compound; case; method; isotropic part of the nitrogen-14 hyperfine tensor [MHz]; axial part b of the ¹⁴N hyperfine interaction (A∥ = a_iso + 2b) [MHz]; ¹⁴N NQCC [MHz]; integrated spin magnetization in the atom's Voronoi volume [electrons]
wurtzite aluminum nitride; platinum atom occupying an aluminum lattice site, charge +2, spin 1/2, about Cs symmetry, nucleus: N with 3 Al at 1.94 to 1.95 Å and 1 Pt at 1.97 Å, 1.97 Å from the atom with the most spin; DD-PBE0 on HSE06 geometries; 0.98; 4.44; 5.69; 0.075